Compound & Symmetry & Case & Functional & Remark & K_0 [GPa] \\
\hline
Ba4Li3AgAs4 & Imm2 & - & DFT-PBEsol & - & 42 \\
D019 YMg3 & - & - & DFT-PBEsol & - & 43 \\
V2CrW3Pt6 & C2/m & - & DFT-PBEsol & not the ground state & 288 \\
Mg3ZnGe8 & R-3m & - & MACE-MPA-0 (machine-learned potential) & - & 53 \\
NiAuAl2 & R3m & - & EAM (force field) & doubtful: it relaxed to a cell whose proportions differ from the given one's by over 8% & 110 \\
Ta3GaB3 & Imm2 & - & DFT-PBEsol & - & 191 \\
Nb2W2TiC5 & P3m1 & - & PET-OMat-S (machine-learned potential) & - & 292 \\
CsCaLaCl6 & P312 & - & PET-MAD-S 1.6 (machine-learned potential) & - & 12 \\
Zn2GaPN4 & I-4 & - & DFT (LDA) & - & 207 \\
Sc2ZrCu3 & P4/mmm & - & MACE-MPA-0 (machine-learned potential) & - & 88 \\
Mg4SiGeO8 & F-43m & - & rigid-ion Morse (force field) & - & 174 \\
MgBeGe2AsP3 & P1 & - & DFT-PBEsol & - & 74 \\
NiCoAl & Cmcm & - & DFT-PBEsol & - & 189 \\
Al2Te4Se & I4/m & - & DFT-PBEsol & - & 24 \\
CoCu & Amm2 & - & MACE-MPA-0 (machine-learned potential) & - & 153 \\
MgMoO4 & P2_1/c & - & DFT-PBEsol & - & 13 \\
Zr2RuPd & Fm-3m & - & PET-OMAD-S (machine-learned potential) & - & 162 \\
CoAuSn4 & P4/mmm & - & DFT-PBEsol & - & 89 \\
Nb3CN2 & Amm2 & - & DFT-PBEsol & - & 291 \\
Ba2PdCu & Amm2 & - & DFT-PBEsol & - & 27 \\
tetragonal SiS2 & - & - & DFT-PBEsol & - & 27 \\
HgZnCdSe3 & Cc & - & PET-OMat-S (machine-learned potential) & - & 46 \\
RuGaGe & F-43m & - & PET-OMat-S (machine-learned potential) & - & 118 \\
PtNiTe4 & P2/m & - & rVV10 & - & 53 \\
CrAsS4 & C2/m & - & rVV10 & - & 45 \\
MnFe2Rh & I4/mmm & - & DFT-PBEsol & doubtful & 188 \\
EuNiZnAl2 & I4mm & - & DFT-r2SCAN & - & 78 \\
ScAgSe2 & P3m1 & - & DFT-PBEsol & - & 68 \\
ZrNi2Si2 & I4/mmm & - & DFT-PBEsol & - & 185 \\
Mg3BN3 & P4/mmm & at 5 GPa & DFT-r2SCAN & - & 146 \\
WTaSi2C4 & P3m1 & - & DFT-PBEsol & - & 229 \\
Ta4TiW5 & P4/mmm & - & DFT-PBEsol & - & 251 \\